{"compound": "Zr6TiV3Ag2", "space_group": "Cmmm", "method": "GGA-PBEsol", "remark": "doubtful", "volume [Å³/atom]": 18.6}
{"compound": "orthorhombic ordered CdSe0.4Te0.6", "space_group": "Immm, #71", "method": "r²SCAN", "volume [Å³/atom]": 26.1}